- InPd₃As (P1), neutral Pd-site vacancy (site 6 of 6), pure-element reservoirs, 30-atom supercell: AM05 (remark: doubtful: it includes the strain energy of another functional's geometry) formation energy 1.47 eV
- PtFe₈ (I4/mmm), neutral Pt antisite on the Fe site (next to 13 Fe and 1 Pt), 27-atom host supercell, Fe-rich regime: hybrid DFT (HSE06) (remark: doubtful: it includes the strain energy of another functional's geometry) formation energy 0.17 eV
- Ca5Bi3O12 (P-62m), neutral Ca-on-Bi antisite, 40-atom cell, from the pure elements: PET-MAD-S 1.6 (machine-learned potential) formation energy -1.40 eV
- TiZrN₂ (I4₁/amd), neutral Zr antisite on the Ti site, pure-element reservoirs, 32-atom supercell: hybrid DFT (HSE06) (remark: doubtful: it includes the strain energy of another functional's geometry) formation energy -0.25 eV
- NiLa₂Ba₂Te₂O₁₂ (R3̄), neutral O-site vacancy (next to 1 Te), pure-element reservoirs, 38-atom supercell: BEEF-vdW (remark: doubtful: it includes the strain energy of another functional's geometry) formation energy 2.21 eV
- Ni₂MnSc₂ (C2/m), neutral Mn-site vacancy, pure-element reservoirs, 30-atom supercell: DFT (r2SCAN) formation energy 1.80 eV
- AlIn₄CuO₈ (F4̄3m), neutral Cu antisite on the In site, pure-element reservoirs, 28-atom supercell: DFT (r2SCAN) formation energy 1.65 eV
- Sc₂BaSe₄O₁₂ (P1̄), neutral O self-interstitial, pure-element reservoirs, 38-atom supercell: hybrid DFT (HSE06) formation energy 0.05 eV
- Ag₂Pd₇Ca₃ (C2/m), neutral Pd antisite on the Ca site (16-fold site), pure-element reservoirs, 36-atom supercell: PET-OMat-S (machine-learned potential) formation energy 2.36 eV
- ZnCu₂GeS₂Se₂ (Fmm2), neutral S-site vacancy, pure-element reservoirs, 32-atom supercell: DFT (r2SCAN) formation energy 2.44 eV
- Si₄C (Imm2), neutral Cu in an interstitial position, 30-atom host supercell, C-rich regime: r²SCAN+rVV10 formation energy 1.79 eV
- La₂MgCa (P4mm), neutral La antisite on the Ca site, pure-element reservoirs, 32-atom supercell: DFT (r2SCAN) formation energy -0.17 eV
- La5Ag2In (I4/mcm), neutral La vacancy (14-fold site), 32-atom cell, from the pure elements: DFT (LDA) (remark: doubtful: it includes the strain energy of another functional's geometry) formation energy 1.50 eV
- AlCuGe (F4̄3m), neutral Al self-interstitial, pure-element reservoirs, 24-atom supercell: hybrid DFT (HSE06) (remark: doubtful: it includes the strain energy of another functional's geometry) formation energy 2.12 eV
- Sc3ZrN4 (Cmmm), neutral Sc vacancy (site 2 of 2), 32-atom cell, from the pure elements: DFT (r2SCAN) formation energy 5.37 eV
- Y₆Ge₂As₃Se (P1̄), neutral As antisite on the Ge site, pure-element reservoirs, 36-atom supercell: DFT-PBEsol formation energy -1.71 eV
- Zr5Si4 (P63/mcm), neutral Zr vacancy (7-fold site), 36-atom cell, Si-rich: DFT (LDA) (remark: doubtful: it includes the strain energy of another functional's geometry) formation energy 2.67 eV
- GaRu₄Zr₃ (R3̄m), neutral Ru antisite on the Zr site (8-fold site), pure-element reservoirs, 32-atom supercell: DFT (r2SCAN) formation energy 3.17 eV
- Ti₁₃Si₃ (Pmm2), neutral Ti-site vacancy (site 7 of 9), 32-atom host supercell, Si-rich regime: DFT-PBEsol formation energy 1.18 eV
- Sc6Ge2PTe3 (C2/m), neutral Sc vacancy (site 1 of 2), 36-atom cell, from the pure elements: DFT-PBEsol formation energy 3.69 eV
- GaAl2N3 (C2/m), neutral Ga-on-Al antisite (site 2 of 2), 48-atom cell, from the pure elements: DFT (r2SCAN) (remark: doubtful: the cell isn't fully relaxed) formation energy 2.62 eV
- MoNaO₂ (P1̄), neutral Mo antisite on the Na site (site 2 of 2), pure-element reservoirs, 32-atom supercell: DFT (LDA) (remark: doubtful: it includes the strain energy of another functional's geometry) formation energy 6.72 eV
- VTaCu₆Te₈ (P4̄m2), neutral Te-site vacancy (next to 3 Cu and 1 V), pure-element reservoirs, 32-atom supercell: vdW-DF-C09 (remark: doubtful: it includes the strain energy of another functional's geometry) formation energy 2.74 eV
- Ga₂Cu₃Au₆ (P1̄), neutral Au antisite on the Ga site, pure-element reservoirs, 33-atom supercell: DFT (r2SCAN) formation energy 0.34 eV